Computed values

- InP, phosphorus-site oxygen (OP), charge +1: GGA-PBEsol nearest-neighbor O–In distance (4 In atoms) 2.36 angstrom, force constant k of the O–In stretch (4 nearest In atoms) 1.1 eV/Å²